1. the gas-phase protolysis TaBr4Cl + HCl → TaBr3Cl2 + HBr: ωB97M-V//ωB97X-D3(BJ) (remark: this method missed its lab check on activation energies) activation enthalpy at 298 K (from separated reactants, singlet path) 16.5 kJ/mol